Task: estimate the DFT-LDA result for Ca2O6PdZr (Fm-3m, No. 225) (remark: doubtful).
Answer: effective mass of electrons 0.39 m_0

Q: What does PBEsol+D3 give for C2N4O4S3 (C2/c, No. 15)?
A: The effective mass of electrons is 3.25 m_0.

Q: What does SCAN give for BiCu2LaO4 (P-3m1, No. 164) (constrained to the LaYCu2O4 lattice)?
A: The effective mass of electrons is 0.78 m_0.

Task: estimate the GGA-PBEsol result for alpha-zinc pyrovanadate (remark: doubtful).
Answer: effective mass of electrons 2.54 m_0

Task: estimate the r2SCAN meta-GGA result for In3PAs2 (I-4m2).
Answer: effective mass of electrons 0.03 m_0

Task: estimate the rVV10 result for C22H18N4O6S2 (P2_1/c, No. 14) (+1% [100] uniaxial strain) (remark: doubtful).
Answer: effective mass of electrons 5.43 m_0

Q: What does r2SCAN meta-GGA give for Br2K4O (I4/mmm, No. 139)?
A: The effective mass of electrons is 0.41 m_0.

Task: estimate the HSE06+D3 result for C5H5FBrN (P2_1/m, No. 11) (remark: doubtful).
Answer: effective mass of electrons 3.10 m_0

Q: What does TASK give for AgAlCd2Se4 (Cm, No. 8)?
A: The effective mass of electrons is 0.19 m_0.

Q: What does HSE06+D3 give for alpha-oxygen (external pressure of 1.5 GPa)?
A: The effective mass of electrons is 1.75 m_0.

Q: What does HSE06 hybrid DFT give for M-diniobium pentoxide (+1% [110] uniaxial strain)?
A: The effective mass of electrons is 0.53 m_0.
Experimentally, Nb2O5 (α) has an electron mass of 4 m_e (oxygen-deficient, n-type, Seebeck effect).

Task: estimate the MS0 result for BrCa4ClH6 (C2/m, No. 12) (ε = +3% along [010], all other strain components zero) (remark: doubtful).
Answer: effective mass of electrons 0.70 m_0